{"compound": "rutile MgF2", "space_group": "P42/mnm", "system": "P on F's site", "method": "DFT (r2SCAN)", "nearest-neighbour P–F distance, charge state +1 [Å]": 1.78, "P displacement from the ideal lattice site, charge state +1 [Å]": 0.83, "nearest-neighbour P–Mg distance, charge state -1 [Å]": 2.26, "P displacement from the ideal lattice site, charge state -1 [Å]": 0.30, "nearest-neighbour P–Mg distance, charge state -2 [Å]": 2.31, "P displacement from the ideal lattice site, charge state -2 [Å]": 1.12}
{"compound": "CaF₂", "space_group": "No. 225", "system": "P at an interstitial site", "method": "DFT (r2SCAN)", "remark": "this charge state isn't settled", "nearest-neighbour P–F distance, charge state +5 [Å]": 1.60, "nearest-neighbour P–F distance, charge state +3 [Å]": 1.66, "nearest-neighbour P–F distance, charge state +2 [Å]": 1.86, "nearest-neighbour P–F distance, charge state +1 [Å]": 1.98, "nearest-neighbour P–F distance, charge state 0 [Å]": 1.91, "nearest-neighbour P–F distance, charge state -1 [Å]": 1.86}